First-principles data

Ti2AlC MAX phase, element: Al; r²SCAN, harmonic; r2SCAN rms vibrational amplitude of Al per Cartesian direction at 298 K 0.086 Å